| Compound | Space group | System | Method | Result |
|---|---|---|---|---|
| VNi<sub>2</sub>Ru | I-4m2, tetragonal | - | r2SCAN | vanadium site moment -0.36 μ_B; ruthenium site moment 0.39 μ_B |
| MgRh<sub>2</sub>Sn<sub>2</sub> | P4/mbm, tetragonal | 119Sn Mössbauer effect | r2SCAN | Sn isomer shift relative to CaSnO<sub>3</sub> or SnO<sub>2</sub> 1.48 mm/s; Sn Mössbauer ΔE<sub>Q</sub> -0.60 mm/s; EFG tensor eigenvalue V<sub>zz</sub> for Sn 6.81 ×10²¹ V/m²; EFG asymmetry parameter η at the Sn site 0.62 |
| RbNa<sub>2</sub>BiF<sub>6</sub> | R3, rhombohedral | - | r2SCAN | average QTAIM charge of Rb 0.91 e; average QTAIM charge of Na 0.90 e; average QTAIM charge of Bi 2.19 e; average QTAIM charge of F -0.82 e |
| CoPtS<sub>4</sub> | P2/m, monoclinic | - | r2SCAN+rVV10 | R(450 nm) 50 %; R(550 nm) 44 %; R(633 nm) 42 %; R(650 nm) 41 % |
| NaLiMnSe<sub>2</sub> | P3m1, trigonal | - | r2SCAN | conduction-band density-of-states effective mass 4.5 m0; 300 K effective density of conduction-band states N<sub>C</sub> 2.4e+20 per cm³; CB1–CB2 separation within the CBM spin channel 0.11 eV; hole effective mass 3.0 m0; m<sub>h</sub>* (DOS) 3.0 m0; effective density of states in the valence band at 300 K 1.3e+20 per cm³ |
| K2Ti8O17 | C2/m | - | r2SCAN | electron effective mass m* 9.50 m0 |
| Zr<sub>5</sub>Ru<sub>3</sub> | P4/mmm, tetragonal | - | r2SCAN | interband ε<sub>2</sub> at 0.5 eV 68; interband ε<sub>2</sub> at 0.75 eV 41; interband ε<sub>2</sub> at 1 eV 37; interband ε<sub>2</sub> at 1.25 eV 31; interband ε<sub>2</sub> at 1.5 eV 30; interband ε<sub>2</sub> at 2 eV 25 |
| TiNbAlC | P63mc | - | r2SCAN | EFG tensor eigenvalue V<sub>zz</sub> for C 0.17 ×10²¹ V/m²; EFG asymmetry parameter η at the C site 0.00 |
| ScTi<sub>2</sub>Ga<sub>4</sub> | I4/mmm, tetragonal | - | r2SCAN | largest spin magnetic moment in an atom-centered sphere 0.66 μ_B |
| GaCrV<sub>2</sub>O<sub>6</sub> | R3, rhombohedral | - | r2SCAN+U | energy above hull (E<sub>hull</sub>) 32 meV per atom; volumetric mass density 5.33 g/cm³ |
| AgCrF4 | P21/c | - | r2SCAN+U shifted to the HSE06 gap | refractive index at 589 nm at 13° to the c axis 1.65; index of refraction along b at a wavelength of 589 nm 1.67; n(589 nm) at 21° from the a axis 1.73 |
| MgHf<sub>4</sub>Rh<sub>5</sub> | P4/mmm, tetragonal | - | r2SCAN | CIELAB lightness L* 70; colour parameter a* 6; yellowness (b*) 8; C* value in CIELAB color space 10 |